Computed values

| Compound | System | Method | Force pulling the GeH back (at 10.2 fs) [eV/Å] | Force pulling the GeH back (at 21.53 fs) [eV/Å] | Force pulling the GeH back (at 34.14 fs) [eV/Å] | Force pulling the GeH back (at 49.46 fs) [eV/Å] | Force pulling the GeH back (at 67.21 fs) [eV/Å] | Force pulling the GeH back (at 87.93 fs) [eV/Å] |
|---|---|---|---|---|---|---|---|---|
| slab of Si0.5Ge0.5(100)-(2×1) with one H at each end of every surface dimer | recoil ejection of GeH from the surface, 9.832 eV center-of-mass recoil of GeH along the outward normal, with its Ge atom 1.49 Å below the highest atom and 3 Ge-Si bonds to the substrate, cell area 1.22 nm², T = 0 K, one trajectory | r2SCAN molecular dynamics | 3.14 | 4.33 | 4.18 | 1.90 | 1.55 | 1.24 |